First-principles data

PBE+D3(BJ) run on molybdenum niobium sulfide (MoNbS4) (#187), biaxially strained by -1.2% in the (0001) plane finished: cell volume per atom = 17.6 Å3/atom